DFT results

zirconium mononitride [Fm$\bar{3}$m], under [110] uniaxial compressive stress by DFT-r2SCAN → small-strain Young's modulus 357 GPa
tungsten disulphide [P6$_{3}$/mmc], 2H polytype, [0001] uniaxial tension, all other stress components zero by r2SCAN+rVV10 → small-strain Young's modulus 50 GPa